Computed values

Within r2SCAN meta-GGA, GaH4K in Pnma is found to have a ΔEf of -0.26 eV per atom.

Within r2SCAN meta-GGA, ScMn6Ge6 in P6/mmm is found to have a ΔEf of -0.29 eV per atom.

Within r2SCAN meta-GGA, Co2La2O3Se2 in I4/mmm is found to have a ΔEf of -2.18 eV per atom.

Within r2SCAN meta-GGA, ordered Ba0.5Ca0.5ZrO3 in Imm2 is found to have a ΔEf of -3.55 eV per atom.

Cd2Se4Sn in I-4 was studied in r2SCAN+rVV10, where its ΔEf equals -0.59 eV per atom.

Within r2SCAN meta-GGA, Ag5BaLa4 in P4/mmm is found to have a ΔEf of -0.25 eV per atom.

Mn3Se6Si2 in P-31c was studied in r2SCAN+rVV10, where its ΔEf equals -0.71 eV per atom.

Within r2SCAN meta-GGA, AsNiSb in Pmn21 is found to have a ΔEf of -0.23 eV per atom.